Calculated properties

Within HISS, Al7 Ba2 In1 Ir2 [No. 10] is found to have a V/N of 21.8 Å^3/atom. Pd1 W2 [No. 129] was studied in DFT (r2SCAN), where its V/N equals 15.5 Å^3/atom. Within rVV10, Mo5S3Se7 [Cm] is found to have a V/N of 20.5 Å^3/atom. Within vdW-DF2, NbPtPd4 [Cmmm] is found to have a V/N of 17.2 Å^3/atom.